Within ωB97X-D3(BJ), gaseous Ru(CO)4(py) (name: tetracarbonyl(pyridine)ruthenium) is found to have a Hirshfeld charge of the ruthenium atom of 0.16 e, a min. signed Hirshfeld charge on one CO ligand of -0.12 e, a highest sum of the C and O Hirshfeld charges within one carbonyl ligand of -0.05 e and a q_Hirshfeld(C5H5N) of 0.24 e.